Calculated properties

- an isolated pair of neutral Rh and Hg atoms, lowest electronic state found, head-on collision, by centre-of-mass energy: scalar-relativistic ωB97M-V (remark: not checked against measurements) r<sub>min</sub>(E = 1 eV) 2.126 Å, r<sub>min</sub>(E = 3 eV) 1.994 Å, r<sub>min</sub>(E = 10 eV) 1.771 Å, r<sub>min</sub>(E = 30 eV) 1.529 Å, r<sub>min</sub>(E = 100 eV) 1.244 Å, r<sub>min</sub>(E = 300 eV) 0.989 Å
- isolated Pd adatom on an unsupported hBN monolayer: r²SCAN+rVV10 with spin–orbit coupling (remark: its spin or shape changed in this method; such values missed their lab check) transition level ε(+1/0) measured from the VBM -0.08 eV, Fermi-level position of the +1/0 charge-state transition, with the vacuum level as zero -6.12 eV, transition level ε(0/−1) measured from the VBM 4.38 eV, Fermi-level position of the 0/-1 charge-state transition, with the vacuum level as zero -1.66 eV
- O-loss channel forming VCl⁻ in DEA to gaseous VOCl: ωB97M-V//ωB97X-D3(BJ) (remark: not checked against measurements; unsure, as CCSD(T) disagrees) thermodynamic energy threshold E<sub>thr</sub> at 0 K 5.14 eV
- Lu vacancy in the terminating Lu layer of C15-structured Al<sub>2</sub>Lu(100), most stable bulk-truncated termination: PBEsol + transition-state theory with r²SCAN vibrations (remark: the same calculation in r2SCAN missed its lab check on pure metals' adatoms; a lower path may exist; this ideal face wouldn't be stable in equilibrium) log10 of the defect diffusion coefficient in cm²/s at 300 °C along the faster of two orthogonal surface directions -19.7